DFT results

We ran r2SCAN shifted to the HSE06 gap on CaGaAlS$_{4}$ (Cmcm) and found that its direct-transition absorption onset at α = 1 × 10⁴ cm⁻¹ is 3.63 eV, its calculated absorption onset relative to the band gap is 0.83 eV, its direct-transition absorption onset at α = 10 × 10⁴ cm⁻¹ is 4.69 eV, its coefficient of direct absorption for 589 nm light is 0.00 per μm and its η$_{max}$ of an ideal 0.5 μm thick solar cell (direct transitions only) is 1.1 %. We ran r2SCAN+rVV10 shifted to the HSE06 gap on C$_{10}$H$_{12}$N$_{4}$O$_{4}$ (P2$_{1}$) and found that its direct-transition absorption onset at α = 1 × 10⁴ cm⁻¹ is 4.80 eV, its calculated absorption onset relative to the band gap is 0.04 eV, its direct-transition absorption onset at α = 10 × 10⁴ cm⁻¹ is 4.83 eV, its coefficient of direct absorption for 589 nm light is 0.00 per μm and its η$_{max}$ of an ideal 0.5 μm thick solar cell (direct transitions only) is 0.0 %. We ran r2SCAN+U+rVV10 shifted to the HSE06 gap on C$_{2}$H$_{14}$F$_{4}$N$_{2}$O$_{2}$V (P$\bar{1}$) and found that its direct-transition absorption onset at α = 1 × 10⁴ cm⁻¹ is 6.87 eV, its calculated absorption onset relative to the band gap is 2.43 eV, its direct-transition absorption onset at α = 10 × 10⁴ cm⁻¹ is 6.96 eV, its coefficient of direct absorption for 589 nm light is 0.00 per μm and its η$_{max}$ of an ideal 0.5 μm thick solar cell (direct transitions only) is 0.0 %. When Cr$_{4}$Si$_{4}$O$_{13}$ (P$\bar{1}$) is calculated with r2SCAN+U shifted to the HSE06 gap, the direct-transition absorption onset at α = 1 × 10⁴ cm⁻¹ is 2.76 eV, the calculated absorption onset relative to the band gap is 0.01 eV, the direct-transition absorption onset at α = 10 × 10⁴ cm⁻¹ is 2.78 eV, the coefficient of direct absorption for 589 nm light is 0.00 per μm and the η$_{max}$ of an ideal 0.5 μm thick solar cell (direct transitions only) is 6.6 %. We ran r2SCAN+rVV10 shifted to the HSE06 gap on NbPCl$_{10}$ (P$\bar{1}$) and found that its direct-transition absorption onset at α = 1 × 10⁴ cm⁻¹ is 3.54 eV, its calculated absorption onset relative to the band gap is 0.17 eV, its direct-transition absorption onset at α = 10 × 10⁴ cm⁻¹ is 3.71 eV, its coefficient of direct absorption for 589 nm light is 0.00 per μm and its η$_{max}$ of an ideal 0.5 μm thick solar cell (direct transitions only) is 1.1 %. We ran r2SCAN+U shifted to the HSE06 gap on Ba$_{2}$Mn$_{2}$AlF$_{11}$ (P3$_{2}$) and found that its direct-transition absorption onset at α = 1 × 10⁴ cm⁻¹ is 6.24 eV, its calculated absorption onset relative to the band gap is 0.93 eV, its direct-transition absorption onset at α = 10 × 10⁴ cm⁻¹ is 8.87 eV, its coefficient of direct absorption for 589 nm light is 0.00 per μm and its η$_{max}$ of an ideal 0.5 μm thick solar cell (direct transitions only) is 0.0 %. When Ba$_{9}$Ca$_{3}$Mo$_{4}$N$_{16}$ (P2$_{1}$) is calculated with r2SCAN shifted to the HSE06 gap, the direct-transition absorption onset at α = 1 × 10⁴ cm⁻¹ is 3.21 eV, the calculated absorption onset relative to the band gap is 0.17 eV, the direct-transition absorption onset at α = 10 × 10⁴ cm⁻¹ is 3.54 eV, the coefficient of direct absorption for 589 nm light is 0.00 per μm and the η$_{max}$ of an ideal 0.5 μm thick solar cell (direct transitions only) is 2.8 %. We ran r2SCAN shifted to the HSE06 gap on Cs$_{2}$PtF$_{6}$ (P$\bar{3}$m1) and found that its direct-transition absorption onset at α = 1 × 10⁴ cm⁻¹ is 5.12 eV, its calculated absorption onset relative to the band gap is 0.16 eV, its direct-transition absorption onset at α = 10 × 10⁴ cm⁻¹ is 7.33 eV, its coefficient of direct absorption for 589 nm light is 0.00 per μm and its η$_{max}$ of an ideal 0.5 μm thick solar cell (direct transitions only) is 0.0 %.